Computed values

Task: estimate the transition-state theory on optB88-vdW//r2SCAN+rVV10 result for the reaction AlMe2(OiPr) → AlC4H10O* + CH3* (AlMe2(OiPr) = isopropoxodimethylaluminium) at a full inhibitor layer of acetic acid (bound by AcOH → C2H3O2* + ½ H2; 7.4 per nm²) on bare W(110) (1.48 nm² cell, gas at 10 Pa) (remark: not checked against measurements; from a constrained structure, not a true saddle; the final products' energy is unknown; with estimated vibrations).
Answer: base-10 logarithm of the per-site net rate in s⁻¹ at 150 °C, assuming no competing reactions -81.0, base-10 logarithm of the per-site net rate in s⁻¹ at 250 °C, assuming no competing reactions -64.2 and base-10 logarithm of the per-site net rate in s⁻¹ at 350 °C, assuming no competing reactions -54.3

Task: estimate the transition-state theory on rev-vdW-DF2//r2SCAN+rVV10 result for the reaction O-H* + Mo(NMe2)4 → O-Mo(NMe2)3* + HNMe2 (Mo(NMe2)4 = tetrakis(dimethylamido)molybdenum) on amorphous SiO2 with a methylated surface, used as a model of SiOCH, having 2.8 Si-CH3 and 1.4 OH per square nanometer (1.45 nm² cell, gas at 10 Pa) (remark: this method missed its lab check on sticking probabilities; its electronic state is in doubt; one patch of a glass that a learned potential made; the slab may have a lower form).
Answer: base-10 logarithm of the per-site net rate in s⁻¹ at 150 °C, assuming no competing reactions 4.2, base-10 logarithm of the per-site net rate in s⁻¹ at 250 °C, assuming no competing reactions 3.9, base-10 logarithm of the per-site net rate in s⁻¹ at 350 °C, assuming no competing reactions 3.2 and base-10 logarithm of the per-site net rate in s⁻¹ at 450 °C, assuming no competing reactions 2.5